Computed values

| crystal | symmetry | system | theory | remark | result |
|---|---|---|---|---|---|
| Zr2CrFe3 | R-3m | - | r²SCAN+rVV10 | not the ground state | density of states within about 0.4 eV of the Fermi level 0.744 states/eV per atom; spin polarisation near the Fermi level 24.84 %; largest spin moment on one atom 2.274 μB |
| Ni$_2$Pt$_7$ | P$\bar{3}$1m | at 5 GPa | MEAM (force field) | without LO-TO splitting | highest zone-center phonon frequency 212 cm-1 |
| BiS$_4$Sb$_3$Sc$_4$ | I4mm | - | HISS | - | calculated band gap 0.00 eV |
| Al$_2$FeIr$_2$PdTi$_2$ | P$\bar{4}$m2 | -2% biaxial strain in the (001) plane | SevenNet-l3i5 (machine-learned potential) | - | volume 14.2 Å³/atom |
| half-Heusler TiIrAs | F-43m | at 2 GPa | DFT-HSE06 | without LO-TO splitting | highest zone-center phonon frequency 268 cm-1 |
| Al$_3$RhSn$_2$Y$_3$ | P$\bar{6}$2m | - | DFT-r2SCAN | - | density of states within about 0.2 eV of the Fermi level 0.267 states/eV per atom |
| beta1-Cu3Al | Fm-3m | +2% biaxial strain in the (111) plane | DFT-HSE06 | - | lowest optical phonon at the zone centre (negative if imaginary) 136.1 cm⁻¹ |
| Cr4N | Cmmm | - | MACE-MPA-0 (machine-learned potential) | - | volume 10.4 Å³/atom |
| BaCa$_2$Te$_3$ | P$\bar{3}$m1 | - | LDA (VWN) | - | hole mass (harmonic mean over directions) 0.347 m_e |
| AgCdCuGeS$_2$Te$_2$ | P1 | - | DFT-HSE06 | - | density 5.460 g/cm³; mean distance to the nearest neighbour 2.430 Å; lattice constant a 5.947 Å; lattice constant b 5.950 Å; lattice constant c 7.055 Å; mean distance from Cu to its 2 nearest neighbours 2.323 Å |
| Ta2V3Fe | R-3m | - | BEEF-vdW | - | calculated band gap 0.00 eV |
| Cd3ZnS4 | I-42m | - | rVV10 | - | calculated band gap 1.03 eV |
| GaBAs2 | R3m | - | DFT-r2SCAN | - | volume 18.1 Å³/atom |
| eta-Mn$_3$N$_2$ | - | - | DFT-PBEsol | - | net magnetic moment 0.00 μB/atom |
| CaY2TiO6 | R3 | on the lattice of CaIn2TiO6 | r²SCAN+D3(BJ)-ATM | - | mean electronic relative permittivity 4.240; long-wavelength refractive index (mean over directions) 2.059; birefringence (extraordinary less ordinary index) -0.048 |
| CsH$_2$KPd | R3m | - | DFT-PBEsol | - | formation energy -0.23 eV/atom |
| Hf$_2$InN | P6$_3$/mmc | - | DFT-HSE06 | without LO-TO splitting | highest zone-center phonon frequency 540 cm-1 |
| Al$_3$As$_2$Sb | Pmn2$_1$ | - | PET-MAD-S 1.6 (machine-learned potential) | - | lowest optical phonon at the zone centre (negative if imaginary) 56.37 cm⁻¹; mean lattice thermal conductivity at 300 K 30.34 W/(m K); mean lattice thermal conductivity at 300 K with a single isotope of each element 30.71 W/(m K) |
| Mg$_2$SSe$_4$Zn$_3$ | R3m | - | DFT-r2SCAN | - | lowest optical phonon at the zone centre (negative if imaginary) 37.42 cm⁻¹; mean electronic relative permittivity 5.293; long-wavelength refractive index (mean over directions) 2.301; birefringence (extraordinary less ordinary index) -0.043 |
| Ge$_3$HfN$_2$Zr$_4$ | Fmmm | - | r²SCAN+SOC | - | formation energy -0.38 eV/atom |
| S$_6$TiVZr | Cm | - | r²SCAN+D3(BJ) | - | mean distance from the V site to its 6 nearest neighbours 2.393 Å |
| Ba2LaNbO6 | C2/m | +2% uniaxial strain along [100] | AM05 | - | energy relative to the unstrained cell 2.990 meV/atom; uniaxial stress, positive in tension 2.943 GPa |
| CdSeTeZn | I2$_1$2$_1$2$_1$ | at 2 GPa | DFT-HSE06 | - | calculated smallest direct gap 1.669 eV |
| Al$_9$Mo$_2$W | Fmmm | - | WC | - | volume 15.0 Å³/atom |